Q: What does rev-vdW-DF2 give for the CH2CF2 adsorbate on Ir(111) (remark: this method missed its lab check)?
A: The adsorption energy, with more negative values meaning stronger binding is -1.44 eV and the formation energy w.r.t. CH4(g) + HF(g) + H2(g) is 2.29 eV.

Task: estimate the RPBE//rev-vdW-DF2 result for AlH2(dmap) adsorbed on Al-terminated θ-CuAl2(001) (dmap: 1-dimethylamino-2-propoxide) (remark: the same calculation in rev-vdW-DF2 missed its lab check).
Answer: adsorption energy, with more negative values meaning stronger binding -1.16 eV and formation energy (reference states: Al(s), CH4(g), H2O(g), NH3(g), H2(g)) 3.93 eV

Task: estimate the rev-vdW-DF2 result for atomic H adsorbed on θ-TaN(0001), with a full layer of NH in the places of the next N (adsorbate density 1.12 nm^-2) (remark: not checked against measurements; an idealized termination).
Answer: Ead (negative values indicate attraction to the surface) -2.40 eV and ΔE_ads relative to ½ H2(g) 0.03 eV

Task: estimate the ωB97M-V//r²SCAN+rVV10 result for HfCp2Cl2 adsorbed on diamond(100)-(2×1), with one H on each dimer atom (adsorbed without dissociation, 0.99/nm²) (remark: not checked against measurements).
Answer: Ead (negative values indicate attraction to the surface) -0.79 eV

Q: What does RPBE-D3//r²SCAN+rVV10 give for H2O adsorbed on Si0.5Ge0.5(100), with OH on each dimer's Si and H on its Ge, on alternate sides of the row (coverage 0.82 per nm², intact) (remark: not checked against measurements; one random arrangement of the alloy)?
A: The Ead (negative values indicate attraction to the surface) is -0.55 eV.

Task: estimate the ωB97M-V//r²SCAN+rVV10 result for SiCl4 adsorbed on hydroxylated anatase TiO2(001), with 4.7 terminal OH per nm² (coverage 0.78 per nm², intact) (remark: not checked against measurements; the real surface's reconstruction is left out).
Answer: Ead (negative values indicate attraction to the surface) -0.77 eV

Task: estimate the r²SCAN+rVV10//rev-vdW-DF2 result for MoCl5 adsorbed on Si-terminated Mo3Si(110) precovered with 5.2 I per nm² (cell cross-section 1.35 nm^2) (remark: the same calculation in rev-vdW-DF2 missed its lab check on clean surfaces; an adsorbed state may be short-lived).
Answer: adsorption energy, with more negative values meaning stronger binding -2.04 eV

Task: estimate the ωB97M-V//r²SCAN+rVV10 result for the β-Si3N4(0001) surface bearing 6.0 OH and 6.0 NH per nm², with adsorbed SiH3(NiPr2) (adsorbed without dissociation, 0.67/nm²) (remark: not checked against measurements; the surface is metastable, as it has a lower form).
Answer: Ead (negative values indicate attraction to the surface) -0.81 eV

Task: estimate the RPBE-D3//r²SCAN+rVV10 result for adsorbed TiF4 on alpha-quartz SiO2(0001), 9.7 geminal SiOH/nm² (adsorbed without dissociation, 0.70/nm²) (remark: the same calculation in r2SCAN+rVV10 missed its lab check).
Answer: Ead (negative values indicate attraction to the surface) -0.41 eV

Task: estimate the rev-vdW-DF2 result for MgCp2 adsorbed on bare C54-TiSi2(001) (adsorbed without dissociation, 0.64/nm²) (remark: not checked against measurements; partly dissociated, with a bond stretched by over 18%; the thin slab distorts; the surface is metastable, as it has a lower form).
Answer: Ead (negative values indicate attraction to the surface) -1.50 eV

Q: What does rev-vdW-DF2//r²SCAN+rVV10 give for hydroxylated α-Al2O3(0001) (15.3 bridging OH per nm²) with adsorbed TaBr5 (adsorbed without dissociation, 0.73/nm²) (remark: not checked against measurements; at best metastable, as a reacted form is lower in r2SCAN+rVV10; a bond of the surface opens)?
A: The Ead (negative values indicate attraction to the surface) is -1.04 eV.

Task: estimate the RPBE-D3//r²SCAN+rVV10 result for SiMe2(NMe2)2 adsorbed on fluorinated monoclinic ZrO2(-111), with 18.0 F per nm² (adsorbed without dissociation, 0.75/nm²) (remark: not checked against measurements; the surface is metastable, as it has a lower form; a bond of the surface opens).
Answer: Ead (negative values indicate attraction to the surface) -2.08 eV

Task: estimate the r²SCAN+rVV10//rev-vdW-DF2 result for cyclo-CH(CH2CH3)CH2CH2CH2CH2 adsorbed on Ni(111) (remark: the same calculation in rev-vdW-DF2 missed its lab check).
Answer: adsorption energy, with more negative values meaning stronger binding -0.89 eV and reaction energy of formation from gaseous CH4 and gaseous H2 4.38 eV

Q: What does r²SCAN+rVV10 give for trimethyl(pyrrolidino)silane adsorbed on amorphous HfO2 with 6.7 OH per nm² (adsorbed without dissociation, 0.84/nm²) (remark: not checked against measurements; one small patch, and a learned potential made the glass)?
A: The Ead (negative values indicate attraction to the surface) is -1.26 eV.

Q: What does r²SCAN+rVV10 give for ZrCl4 adsorbed on amorphous InGaZnO4 with 6.9 OH per nm² (coverage 0.86 per nm², intact) (remark: not checked against measurements; one small patch, and a learned potential made the glass; the surface is metastable, as it has a lower form; a bond of the surface opens)?
A: The Ead (negative values indicate attraction to the surface) is -2.94 eV.

Task: estimate the RPBE-D3//r²SCAN+rVV10 result for GaEt3 adsorbed on Si(111), with one H on each top Si atom (coverage 0.87 per nm², intact) (remark: not checked against measurements).
Answer: Ead (negative values indicate attraction to the surface) -0.53 eV

Q: What does optB88-vdW//rev-vdW-DF2 give for PF3 adsorbed on the Rh(111) surface precovered with 6.0 × 10^14 Cl atoms/cm² (cell cross-section 1.01 nm^2) (remark: the same calculation in rev-vdW-DF2 missed its lab check on clean surfaces)?
A: The adsorption energy, with more negative values meaning stronger binding is -1.68 eV and the change in adsorbate binding energy from the clean surface (positive = weakened, negative = strengthened) is 0.13 eV.

Task: estimate the r²SCAN+rVV10 result for Ti(OiPr)4 adsorbed on TiN(111), with a full layer of NH in the places of the next N (adsorbed without dissociation, 0.68/nm²) (remark: not checked against measurements; an idealized termination).
Answer: Ead (negative values indicate attraction to the surface) -1.11 eV

Task: estimate the optB88-vdW//rev-vdW-DF2 result for SiBr2I2* on Si-terminated TiSi(210) (cell axes b < c < a) (remark: the same calculation in rev-vdW-DF2 missed its lab check; an adsorbate has partly split; some starts fell apart, so it may be short-lived).
Answer: adsorption energy, with more negative values meaning stronger binding -2.27 eV and E_f (vs. HBr(g), SiH4(g), HI(g), H2(g)) -5.17 eV

Q: What does r²SCAN+rVV10//rev-vdW-DF2 give for SiCl2_ad on the CoSi(100) facet terminated by both Co and Si and already bearing O adatoms at an areal density of 10.2 nm⁻² (cell cross-section 1.17 nm^2) (remark: the same calculation in rev-vdW-DF2 missed its lab check on clean surfaces; the surface itself rearranges; the energy of spin polarization is rev-vdW-DF2's; the layer rearranges into a lower form than its reference; the layer has a lower arrangement that the search missed; may include a further rebuilding of the surface; the slab's lower magnetic state isn't used)?
A: The adsorption energy, with more negative values meaning stronger binding is -2.70 eV and the change in adsorbate binding energy from the clean surface (positive = weakened, negative = strengthened) is 0.19 eV.

Task: estimate the r²SCAN+rVV10 result for HCl adsorbed on GaN(0001), with three F for every four top Ga atoms (coverage 0.95 per nm², intact) (remark: not checked against measurements; the slab has an unscreened polarization field; at best metastable, as a reacted form is lower in r2SCAN+rVV10).
Answer: Ead (negative values indicate attraction to the surface) -0.20 eV

Q: What does optB88-vdW//rev-vdW-DF2 give for the CH2CCHCCH adsorbate on Mo(110) (remark: the same calculation in rev-vdW-DF2 missed its lab check)?
A: The adsorption energy, with more negative values meaning stronger binding is -5.69 eV and the reaction energy of formation from gaseous CH4 and gaseous H2 is 3.55 eV.

Task: estimate the rev-vdW-DF2 result for Ni(CO)4 adsorbed on Al/Ni-terminated NiAl(110) precovered with 22.4 Ni per nm² (0.94 nm² cell) (remark: this method missed its lab check on clean surfaces; the surface itself rearranges; an adsorbed state may be short-lived; it may split as it lands).
Answer: adsorption energy, with more negative values meaning stronger binding -2.75 eV

Task: estimate the rev-vdW-DF2 result for the ethanethiol/W(110) adsorption system with a bare substrate surface (adsorbed without dissociation, 0.88/nm²) (remark: the same calculation in r2SCAN+rVV10 missed its lab check; at best metastable, as a reacted form is lower in r2SCAN+rVV10).
Answer: Ead (negative values indicate attraction to the surface) -1.76 eV

Q: What does RPBE-D3//r²SCAN+rVV10 give for O2/Ge(100)-(2×1) with OH and H on opposite ends of each dimer and every OH on the same side of the row (adsorbed without dissociation, 0.78/nm²) (remark: not checked against measurements; at best metastable, as a reacted form is lower in r2SCAN+rVV10; a bond of the surface opens)?
A: The Ead (negative values indicate attraction to the surface) is -0.51 eV.

Q: What does optB88-vdW//rev-vdW-DF2 give for (CH3)3CNH2 adsorbed on Ru(0001) (remark: the same calculation in rev-vdW-DF2 missed its lab check)?
A: The adsorption energy, with more negative values meaning stronger binding is -1.48 eV and the formation energy w.r.t. CH4(g) + NH3(g) + H2(g) is 1.12 eV.

Q: What does RPBE//rev-vdW-DF2 give for HI on Si-terminated hexagonal MoSi2(10-11) (remark: the same calculation in rev-vdW-DF2 missed its lab check; some starts fell apart, so it may be short-lived)?
A: The adsorption energy, with more negative values meaning stronger binding is 0.08 eV.

Task: estimate the r²SCAN+rVV10//rev-vdW-DF2 result for SiClF3 adsorbed on the Ni/Si termination of NiSi(111) (remark: the same calculation in rev-vdW-DF2 missed its lab check).
Answer: adsorption energy, with more negative values meaning stronger binding -0.32 eV and E_f (vs. HF(g), SiH4(g), HCl(g), H2(g)) -5.30 eV

Task: estimate the rev-vdW-DF2//r²SCAN+rVV10 result for atomic H adsorbed on fluorinated hexagonal La2O3(0001), with 15.0 F per nm² (adsorbate density 0.83 nm^-2) (remark: not checked against measurements; one of several forms of this termination; the surface is metastable, as it has a lower form).
Answer: Ead (negative values indicate attraction to the surface) -0.89 eV and ΔE_ads relative to ½ H2(g) 1.54 eV

Q: What does rev-vdW-DF2//r²SCAN+rVV10 give for hydroxylated bixbyite Y2O3(111) (3.1 bridging OH per nm²) with adsorbed B2H6 (adsorbed without dissociation, 0.52/nm²) (remark: not checked against measurements; at best metastable, as a reacted form is lower in r2SCAN+rVV10)?
A: The Ead (negative values indicate attraction to the surface) is -0.46 eV.

Task: estimate the rev-vdW-DF2 result for RhCl3 adsorbed on Si-terminated MnP-type RhSi(011) (axes b < a < c) (remark: this method missed its lab check; some starts fell apart, so it may be short-lived).
Answer: adsorption energy, with more negative values meaning stronger binding -4.79 eV and formation energy referenced to solid Rh and gas-phase HCl and H2 -2.14 eV

Task: estimate the r²SCAN+rVV10 result for Al(iPr)3 adsorbed on bare Cu(111) (adsorbed without dissociation, 0.67/nm²) (remark: this method missed its lab check).
Answer: Ead (negative values indicate attraction to the surface) -1.55 eV